First-principles data

| crystal | case | functional | remark | Bader charge on the attacked Nb atom [e] | partial charge (Bader) on the leaving O [e] | Bader charge of the molecule-derived N [e] | atoms-in-molecules (AIM) net charge of the transferred hydrogen [e] |
|---|---|---|---|---|---|---|---|
| vitreous Nb2O5 | reaction Nb-O + NH3 → Nb-NH2 + H-O of one molecule with one Nb-O bond, at one 2.05 Å bond picked as typical, with the attacked Nb bonded to 7 O, and the leaving O to 2 Nb at an angle of 110° to the bond, at the transition state | r²SCAN+rVV10 | a learned potential made the glass; other bonds change too; the attacked bond doesn't fully break | 2.84 | -1.15 | -1.38 | 0.54 |